Computed values

crystal	system	theory	remark	result
biaxially strained (−1.5%) clean Si(001)-(2×1)	neutral N atom on Si's site, 2.29 nm² cell	RPBE//r2SCAN+rVV10	r2SCAN+rVV10 missed its lab check; includes a rearrangement of the surface; the dopant has lost some of that site's bonds	energy of the atom in the second layer relative to the ninth layer -0.93 eV
clean Si(001)-(2×1) surface with Sb as the topmost atomic layer	neutral Bi atom on Si's site, 2.36 nm² cell	HSE06-D3(BJ)//r2SCAN+rVV10	r2SCAN+rVV10 missed its lab check; includes a rearrangement of the surface; its electronic state is in doubt	energy of the atom in the second layer relative to the ninth layer -0.53 eV; segregation energy from layer 9 to layer 3 (beneath a dimer row), negative if favorable 0.29 eV; E_seg(9→4), site below a dimer row, negative = favourable 0.19 eV
clean Si(001)-(2×1) surface with As as the topmost atomic layer	neutral Sn atom on Si's site, 2.36 nm² cell	RPBE//r2SCAN+rVV10	r2SCAN+rVV10 missed its lab check	energy of the atom in the second layer relative to the ninth layer -0.51 eV; E_seg, 9th → 3rd layer, between dimer rows (negative if favorable) -0.38 eV; layer-9-to-layer-4 segregation energy, inter-row position, negative values favour segregation -0.27 eV; E_seg(9→4), site below a dimer row, negative = favourable 0.20 eV; sixth-layer segregation energy, referenced to the ninth layer, negative if favourable -0.02 eV
H-terminated Ge(001)-(2×1)	neutral Bi atom on Ge's site, 1.28 nm² cell	rev-vdW-DF2//r2SCAN+rVV10	r2SCAN+rVV10 missed its lab check; a structure isn't fully relaxed	energy of the atom in the second layer relative to the ninth layer -0.22 eV
clean Si(001)-2×1, strained by −3.0% in its plane	neutral Al atom on Si's site, 2.22 nm² cell	rev-vdW-DF2//r2SCAN+rVV10	r2SCAN+rVV10 missed its lab check; includes a rearrangement of the surface; may include the trapping of the dopant's carrier	energy of the atom in the second layer relative to the ninth layer -0.45 eV; segregation energy from layer 9 to layer 3 (beneath a dimer row), negative if favorable -0.55 eV; E_seg(9→4), site below a dimer row, negative = favourable -0.06 eV